Calculated properties

At the DFT (r2SCAN) level, Zn5Se4S (R3m) shows a shear modulus of 31 GPa and a Young's modulus of 81 GPa.

According to DFT (r2SCAN), HgZr (P4/mmm, No. 123) has a shear modulus of 49 GPa and a Young's modulus of 129 GPa.

At the Boltzmann equation in PET-MAD, on a structure that the potential relaxed and DFT didn't level, ordered In₀.₇₅Al₀.₂₅Bi (P4̄3m, No. 215) (temperature: 300) shows a mean lattice thermal conductivity at 300 K by the Boltzmann equation in a learned potential of 10.37 W/(m K), a lattice thermal conductivity in its best direction at 300 K by the Boltzmann equation in a learned potential of 10.37 W/(m K), a lattice thermal conductivity in its worst direction at 300 K by the Boltzmann equation in a learned potential of 10.37 W/(m K), a ratio of the best direction's lattice thermal conductivity to the worst's at 300 K by the Boltzmann equation in a learned potential of 1.00, a mean lattice thermal conductivity with one isotope of each element at 300 K by the Boltzmann equation in a learned potential of 10.38 W/(m K) and a mean width of the phonons, as a share of their frequency, at 300 K by the Boltzmann equation in a learned potential of 0.79 %.

According to DFT (r2SCAN), Ir₃Li(051) surface (Imm2, No. 44) has a surface energy of 2.42 J/m².

According to DFT (r2SCAN), Al₂Pd₅Gd (I4/mmm, No. 139) has a density of 9.74 g/cm³, an energy above competing phases of -46 meV/atom, a cohesive energy of 4.90 eV/atom and a states at Fermi level of 0.25 per eV per atom.

At the the Bethe-Salpeter equation for an X-ray absorption spectrum (on r²SCAN's bands) level, Ni₂Sr₃O₅ (Immm, No. 71) (remark: at one of O's 3 sites) shows a cross-section at the first peak of the O K edge by the Bethe-Salpeter equation of 0.99 Mb.

At the hybrid DFT (HSE06) level, InPrO₃ (Pnma, No. 62) shows a lattice thermal conductivity along a at 300 K by the Boltzmann equation in HSE06 of 3.56 W/(m K), a lattice thermal conductivity along b at 300 K by the Boltzmann equation in HSE06 of 3.30 W/(m K), a lattice thermal conductivity along c at 300 K by the Boltzmann equation in HSE06 of 3.51 W/(m K), a free path beyond which half of the heat is carried at 300 K by the Boltzmann equation in HSE06 of 38.5 nm, a mean lattice thermal conductivity with one isotope of each element at 300 K by the Boltzmann equation in HSE06 of 3.47 W/(m K) and a share of the heat-carrying phonons' scattering that is by four-phonon collisions at 300 K by the Boltzmann equation in HSE06 of 15.6 %.

At the hybrid DFT (HSE06) level, kesterite SnZnAg₂Te₄ shows a formation energy of -0.34 eV per atom.